Simulation summary

## orthorhombic Lu₃TaO₇ (C222₁), Pb_Lu (7-fold site), on 1 of 12 sublattice sites
r²SCAN+rVV10 results
substitution energy E_sub: 7.8 eV

## Ti (Fm-3m), Mn substituting for Ti, 1 in 27
GGA-PBEsol results
substitution energy E_sub: 0.4 eV

## Ti3Mn8Al (P3m1), Hf substituting for Ti (next to 3 Al, 12 Mn and 1 Ti), 1 in 9
r²SCAN+SOC results
remark: doubtful: it includes the strain energy of another functional's geometry
substitution energy E_sub: 0.2 eV

## orthorhombic In₇GaP₄As₄ (Pmm2), Se_As (next to 4 In), on 1 of 8 sublattice sites
HSE results
remark: doubtful: it includes the strain energy of another functional's geometry
substitution energy E_sub: 0.4 eV

## rhombohedral Ga₇P₃As₄ (R3), Cd_Ga (site 3 of 3), on 1 of 14 sublattice sites
GGA-PBEsol results
substitution energy E_sub: 1.4 eV

## cubic palladium triphosphide (Im3̄), S_P, on 1 of 24 sublattice sites
GGA-PBEsol results
substitution energy E_sub: 0.5 eV

## Ba2GeSe4 (P21/m), Te substituting for Se (site 2 of 3), 1 in 16
MACE-MPA-0 (machine-learned potential) results
substitution energy E_sub: 0.5 eV

## tetragonal CaMgSn₆ (P4/mmm), Hf_Ca, on 1 of 4 sublattice sites
HSE results
substitution energy E_sub: 1.2 eV

## Heusler MnCo₂Ge, Sn_Mn, on 1 of 8 sublattice sites
PET-OMat-S (machine-learned potential) results
substitution energy E_sub: 1.8 eV

## MoPd6Al (P4/mmm), Pb substituting for Al, 1 in 4
PET-OMat-S (machine-learned potential) results
substitution energy E_sub: 1.8 eV

## tetragonal La₈Sn₅P (I4̄), Pb_Sn (site 1 of 2), on 1 of 10 sublattice sites
r²SCAN results
substitution energy E_sub: 0.2 eV

## Ti3Nb3Al10 (Cmmm), Hf substituting for Nb (next to 12 Al), 1 in 6
HSE results
substitution energy E_sub: 0.0 eV

## Ca4Bi6O13 (Pm), Ba substituting for Ca, 1 in 8
GGA-PBEsol results
remark: doubtful: the cell isn't fully relaxed
substitution energy E_sub: 0.9 eV

## rhombohedral Sc₂Fe₃Ir (R3̄m), Mn_Fe, on 1 of 12 sublattice sites
HSE results
remark: doubtful: it includes the strain energy of another functional's geometry
substitution energy E_sub: 0.9 eV

## tetragonal TaW (P4/nmm), Nb_Ta, on 1 of 16 sublattice sites
r²SCAN results
substitution energy E_sub: 0.1 eV

## ZrNb2Si2C5 (P3m1), P substituting for Si (site 2 of 2), 1 in 8
GGA-PBEsol results
substitution energy E_sub: 0.9 eV

## hexagonal Sc₆CrTe₂ (P6̄2m), Se_Te, on 1 of 6 sublattice sites
GGA-PBEsol results
substitution energy E_sub: -0.5 eV

## SC16 gallium(III) arsenide (Pa3̄), Sn_Ga, on 1 of 32 sublattice sites
r²SCAN+SOC results
remark: doubtful: it includes the strain energy of another functional's geometry
substitution energy E_sub: 0.9 eV

## tetragonal RuIr₂NiAl₄ (P4mm), Pt_Ir (14-fold site), on 1 of 8 sublattice sites
AM05 results
remark: doubtful: it includes the strain energy of another functional's geometry
substitution energy E_sub: 0.2 eV

## chalcopyrite silver aluminium telluride, Zn_Ag, on 1 of 8 sublattice sites
r²SCAN results
substitution energy E_sub: 0.9 eV

## tetragonal Mg₂AgInS₄ (I4̄2m), Bi_Mg, on 1 of 10 sublattice sites
PET-OMat-S (machine-learned potential) results
substitution energy E_sub: 3.3 eV

## tetragonal MnIr₃Al₂ (P4/mmm), Ga_Al, on 1 of 8 sublattice sites
GGA-PBEsol results
substitution energy E_sub: 1.0 eV

## LaZr4Se8 (R-3m), Ti substituting for Zr (site 2 of 2), 1 in 16
PET-OMat-S (machine-learned potential) results
substitution energy E_sub: 0.7 eV

## trigonal NiAuSnSb (P3m1), As_Sn, on 1 of 9 sublattice sites
MACE-MPA-0 (machine-learned potential) results
substitution energy E_sub: 0.4 eV

## rhombohedral Sn₃Ge₃Si₈ (R3m), As_Ge (site 3 of 3), on 1 of 9 sublattice sites
HSE results
remark: doubtful: it includes the strain energy of another functional's geometry
substitution energy E_sub: 0.7 eV

## tetragonal NbCrN (P4/nmm), Co_Cr, on 1 of 8 sublattice sites
GGA-PBEsol results
substitution energy E_sub: 0.9 eV

## rhombohedral Ba₃Ag₂ (R3̄), Au_Ag, on 1 of 12 sublattice sites
optB88-vdW results
remark: doubtful: it includes the strain energy of another functional's geometry
substitution energy E_sub: -1.0 eV

## tetragonal CaPdAuAg (I4̄m2), Cu_Au, on 1 of 8 sublattice sites
PET-OMat-S (machine-learned potential) results
substitution energy E_sub: 1.0 eV

## orthorhombic In₃AlAs₄ (Amm2), Pb_In (site 1 of 2), on 1 of 12 sublattice sites
r²SCAN results
substitution energy E_sub: 1.4 eV

## tetragonal Cd₂Hg₅Te₇ (I4̄m2), Zn_Hg (site 1 of 3), on 1 of 10 sublattice sites
vdW-DF-C09 results
remark: doubtful: it includes the strain energy of another functional's geometry
substitution energy E_sub: -0.4 eV

## HfTiSSe₃, Ga_Ti in a sheet, on 1 of 6 sublattice sites
r²SCAN results
substitution energy E_sub: 3.2 eV

## monoclinic SnGe₅ (P2₁), In_Ge (site 5 of 5), on 1 of 20 sublattice sites
r²SCAN results
substitution energy E_sub: 0.5 eV